First-principles data

Crystal; Case; Theory; Remark; Result
bare Co(0001); O atom (bonded to H and O, and to Co of the surface) of intact adsorbed H2O2, coverage 1.19 per nm²; RPBE ΔSCF on r2SCAN+rVV10 geometries; "not checked against measurements; at best metastable, as a reacted form is lower"; O 1s core-level shift relative to O bonded to H and O in gas-phase H2O2 (adsorbate-free surface's work function added) -3.28 eV
monoclinic (P21/c) Hf0.5Zr0.5O2 with Ba on 3.12% of the cation sites and compensating vacancies on 1.56% of the O sites; clamped to the polar phase's (111) plane at +1% biaxial strain, in its own lowest orientation, one quasi-random Zr16Hf15BaO63 cell; LDA; not checked against measurements; total energy relative to the ferroelectric orthorhombic (Pca2_1) film 25.0 meV per formula unit
tetragonal P42/nmc ZrO2 co-doped with Al on 3.12% of cation sites and H on 1.56% of anion sites; relaxed lattice parameters and positions (zero stress), one Zr31AlO63H SQS, no configurational averaging; LDA; not checked against measurements; theoretical energy band gap (counting any defect levels) 3.90 eV
La:Hf0.25Zr0.75O2 in the antipolar Pbca phase, 12.5 cation% La, with compensating V_O on 3.12% of O sites; relaxed lattice parameters and positions (zero stress), one Zr21Hf7La4O62 SQS, no configurational averaging; r2SCAN+rVV10; -; "effective coordination number (ECN) of O 3.2; average length of bonds to O 2.151 angstrom"